Calculated properties

A surface Zn atom (bonded to 4 O; 1.3 Å below the adsorbate-free surface's top heavy atom; one of 2 alike) beside intact adsorbed NH3 on hydroxylated wurtzite ZnO(0001), with 5.6 bridging OH per nm² (coverage 0.92 per nm²) was studied in r²SCAN+rVV10 (remark: the slab has an unscreened polarization field; a bond of the surface opens), where its shortest bond length Zn-O equals 1.97 Å and its longest bond length Zn-O equals 2.03 Å.